DFT results

1. In4 O9 Sc2 [P-3c1, trigonal]: r2SCAN crystallographic density D_x 6.18 g cm⁻³, E_compound − E_competing phases 41 meV atom⁻¹, cohesive energy per atom 5.36 eV/atom
2. As4 Ga3 Na3 O12 [I-43d, cubic]: r2SCAN crystallographic density D_x 3.42 g cm⁻³, E_compound − E_competing phases -4 meV atom⁻¹, cohesive energy per atom 4.35 eV/atom
3. HfOTe [P4/nmm]: r2SCAN crystallographic density D_x 8.77 g cm⁻³, cohesive energy per atom 6.18 eV/atom
4. Cr8 Ga1 Te16 [R-3m, rhombohedral]: r²SCAN+rVV10 crystallographic density D_x 6.36 g cm⁻³, E_compound − E_competing phases 44 meV atom⁻¹, cohesive energy per atom 3.29 eV/atom, density of states at the Fermi level 0.37 per eV per atom
5. Co1 Mn1 Sc1 [Imma, orthorhombic]: r2SCAN crystallographic density D_x 5.85 g cm⁻³, E_compound − E_competing phases 6 meV atom⁻¹, cohesive energy per atom 4.23 eV/atom, density of states at the Fermi level 0.56 per eV per atom
6. S5 Sc6 Se1 [C2/m, monoclinic]: r2SCAN crystallographic density D_x 3.88 g cm⁻³, E_compound − E_competing phases 31 meV atom⁻¹, cohesive energy per atom 5.51 eV/atom, density of states at the Fermi level 0.47 per eV per atom
7. Cl12 Cs1 H12 N3 Sn4 [P1, triclinic]: r²SCAN+rVV10 crystallographic density D_x 2.77 g cm⁻³, E_compound − E_competing phases 14 meV atom⁻¹, cohesive energy per atom 3.27 eV/atom
8. BaSr5O6 [C2/m]: r2SCAN crystallographic density D_x 5.20 g cm⁻³, E_compound − E_competing phases 16 meV atom⁻¹, cohesive energy per atom 5.26 eV/atom
9. Y2Cu5Be2Al3 [P2/m]: r2SCAN crystallographic density D_x 5.55 g cm⁻³, E_compound − E_competing phases 16 meV atom⁻¹, cohesive energy per atom 4.21 eV/atom, density of states at the Fermi level 0.37 per eV per atom
10. ZnSiAs2 [P-4m2]: r2SCAN crystallographic density D_x 4.71 g cm⁻³, cohesive energy per atom 3.20 eV/atom; vs measured: ZnSiAs2 (chalcopyrite, I-42d): density 4.7 g/cm³
11. Mo1 O14 V2 W2 [P1, triclinic]: r²SCAN+D4 crystallographic density D_x 5.05 g cm⁻³, E_compound − E_competing phases 53 meV atom⁻¹
12. AgNb2O6 [Pbcn]: r2SCAN crystallographic density D_x 5.82 g cm⁻³
13. La3 Li1 S7 Si1 [P6₃, hexagonal]: r²SCAN+rVV10 crystallographic density D_x 4.21 g cm⁻³, E_compound − E_competing phases -36 meV atom⁻¹, cohesive energy per atom 5.44 eV/atom; vs measured: density 4.218 g/cm³ (hexagonal, calculated from lattice parameters)
14. α-calcium pentafluoroaluminate: r2SCAN crystallographic density D_x 2.95 g cm⁻³, E_compound − E_competing phases 5 meV atom⁻¹, cohesive energy per atom 5.46 eV/atom
15. Al3 Ga1 Zr2 [P6₃/mmc, hexagonal]: r2SCAN crystallographic density D_x 5.30 g cm⁻³, E_compound − E_competing phases 23 meV atom⁻¹, cohesive energy per atom 4.77 eV/atom, density of states at the Fermi level 0.26 per eV per atom
16. Ba2 Bi1 O6 Sc1 [Fm-3m, cubic]: r2SCAN crystallographic density D_x 7.04 g cm⁻³, E_compound − E_competing phases -98 meV atom⁻¹, cohesive energy per atom 5.42 eV/atom
17. F12 H12 N3 Na1 Sn4 [P1, triclinic]: r2SCAN crystallographic density D_x 3.16 g cm⁻³, E_compound − E_competing phases 8 meV atom⁻¹, cohesive energy per atom 3.72 eV/atom
18. Cs1 Mg1 O4 Sn1 Tl1 [R3, rhombohedral]: r2SCAN crystallographic density D_x 5.96 g cm⁻³, E_compound − E_competing phases 92 meV atom⁻¹, cohesive energy per atom 4.19 eV/atom
19. Al1 Cu17 P9 [Pmm2, orthorhombic]: r2SCAN crystallographic density D_x 6.25 g cm⁻³, E_compound − E_competing phases 21 meV atom⁻¹, cohesive energy per atom 3.86 eV/atom, density of states at the Fermi level 0.38 per eV per atom
20. N4 O4 Zr5 [F-43m, cubic]: r2SCAN crystallographic density D_x 5.01 g cm⁻³, E_compound − E_competing phases 172 meV atom⁻¹, cohesive energy per atom 7.06 eV/atom
21. fcc actinium, no spin: r2SCAN crystallographic density D_x 8.15 g cm⁻³, cohesive energy per atom 3.52 eV/atom, density of states at the Fermi level 1.912 per eV per atom; vs measured: Ac (fcc, Fm-3m): density 10.07 g/cm³ (298 K, X-ray)
22. Mo2 Re1 Si6 [Fmmm, orthorhombic]: r2SCAN crystallographic density D_x 7.63 g cm⁻³, cohesive energy per atom 5.60 eV/atom, density of states at the Fermi level 0.243 per eV per atom
23. Ga4 Ge2 K1 Ni1 [P4/mmm, tetragonal]: r2SCAN crystallographic density D_x 5.80 g cm⁻³, E_compound − E_competing phases 106 meV atom⁻¹, cohesive energy per atom 3.25 eV/atom, density of states at the Fermi level 0.29 per eV per atom
24. Ca1 O6 Sc1 Sr1 Ta1 [Pc, monoclinic]: r2SCAN crystallographic density D_x 5.90 g cm⁻³, E_compound − E_competing phases 10 meV atom⁻¹, cohesive energy per atom 6.78 eV/atom
25. NaLiSc2Te4 [P3m1]: r²SCAN+rVV10 crystallographic density D_x 4.83 g cm⁻³, cohesive energy per atom 4.05 eV/atom
26. brownmillerite Sr2In2O5 [Ima2]: r2SCAN crystallographic density D_x 5.73 g cm⁻³, E_compound − E_competing phases 46 meV atom⁻¹, cohesive energy per atom 4.87 eV/atom
27. Ba2 Na2 O3 [R-3m, rhombohedral]: r²SCAN+rVV10 crystallographic density D_x 4.89 g cm⁻³, E_compound − E_competing phases 4 meV atom⁻¹, cohesive energy per atom 4.39 eV/atom
28. Ac1 Cu1 Sb2 [P4/nmm, tetragonal]: r²SCAN+rVV10 crystallographic density D_x 8.35 g cm⁻³, E_compound − E_competing phases -11 meV atom⁻¹, cohesive energy per atom 4.20 eV/atom, density of states at the Fermi level 0.37 per eV per atom
29. Ag23 O32 Sb7 Sn1 Tc1 [C2, monoclinic]: r2SCAN crystallographic density D_x 7.56 g cm⁻³, E_compound − E_competing phases 86 meV atom⁻¹, cohesive energy per atom 3.66 eV/atom, density of states at the Fermi level 0.00 per eV per atom
30. Ti8Si16O47S [P1]: r²SCANh crystallographic density D_x 3.18 g cm⁻³
31. Cu1 Li15 Ni4 O32 P8 [P1, triclinic]: r²SCAN+U crystallographic density D_x 2.98 g cm⁻³, E_compound − E_competing phases 43 meV atom⁻¹
32. In2 Ni6 O9 [R-3, rhombohedral]: r²SCAN+U crystallographic density D_x 6.80 g cm⁻³, E_compound − E_competing phases 72 meV atom⁻¹